| Crystal | Space group | System | Theory | Remark | Substitution energy [eV] |
|---|---|---|---|---|---|
| barium strontium oxide (Ba3Sr4O7) | Immm | phosphorus substituting for oxygen (site 4 of 4), 1/14 substitution | AM05 | doubtful: it includes the strain energy of another functional's geometry | 5.55 |